Calculated properties

[harmonic transition-state theory on rev-vdW-DF2] step in which adsorbed CH2CH(CH2)O and adsorbed O react to give adsorbed CH2CH(CH)O and adsorbed OH on Rh(100) (remark: this method missed its lab check on barriers): log10(k_f/s⁻¹) at 200 °C, per site at unit coverages = 2.3, log10(k_f/s⁻¹) at 300 °C, per site at unit coverages = 4.1, log10(k_f/s⁻¹) at 400 °C, per site at unit coverages = 5.4, log10 k_b (s⁻¹ per site, unit coverages) at 300 °C = 5.1
[harmonic transition-state theory on optB88-vdW//rev-vdW-DF2] reaction CH3OH* + O* → CH3O* + OH* on Mo(110) precovered with 6.2 O per nm², 1.12 nm² surface supercell (remark: the same calculation in rev-vdW-DF2 missed its lab check on clean surfaces' barriers): log10(k_f/s⁻¹) at 200 °C, per site at unit coverages = 9.7, log10(k_f/s⁻¹) at 300 °C, per site at unit coverages = 10.3, log10(k_f/s⁻¹) at 400 °C, per site at unit coverages = 10.7, log10 k_b (s⁻¹ per site, unit coverages) at 300 °C = 6.1
[harmonic transition-state theory on RPBE//rev-vdW-DF2] reaction SiH4* + Cl* → SiH3* + HCl* on Ir(111) precovered with 7.8 Cl per nm², 1.03 nm² surface supercell (remark: a pose with a barely broken bond is lower; an adsorbed state may be short-lived; only a state on top of the layer, and a chemisorbed one may have been missed; it may split as it lands; the search may have missed a lower arrangement of the layer; only an estimate, as no saddle converged): log10(k_f/s⁻¹) at 200 °C, per site at unit coverages = 8.7, log10(k_f/s⁻¹) at 300 °C, per site at unit coverages = 8.8, log10(k_f/s⁻¹) at 400 °C, per site at unit coverages = 8.9
[harmonic transition-state theory on rev-vdW-DF2] the reaction Ru(EtCp)2* → Ru(cyclo[C(CHCH3)CHCHCHCH])(EtCp)* + H* on Ru(0001) precovered with 3.8 CO per nm², 1.59 nm² cell (remark: this method missed its lab check on clean surfaces' barriers; may be too fast, as any rise to the separated fragments isn't counted): log10(k_f/s⁻¹) at 200 °C = 9.5, log10(k_f/s⁻¹) at 300 °C = 10.1, log10(k_f/s⁻¹) at 400 °C = 10.5
[harmonic transition-state theory on r2SCAN+rVV10//rev-vdW-DF2] surface reaction RuH(ads) + H(ads) → Ru(ads) + H2(ads) on RuAl(110), Al/Ru-terminated (remark: the same calculation in rev-vdW-DF2 missed its lab check on barriers; the path's real top is probably higher; only an estimate, as no saddle converged; the slab's lower magnetic state isn't used): log10(k_f/s⁻¹) at 200 °C, per site at unit coverages = 1.3, log10(k_f/s⁻¹) at 300 °C, per site at unit coverages = 3.4, log10(k_f/s⁻¹) at 400 °C, per site at unit coverages = 4.8, log10 k_b (s⁻¹ per site, unit coverages) at 300 °C = 5.5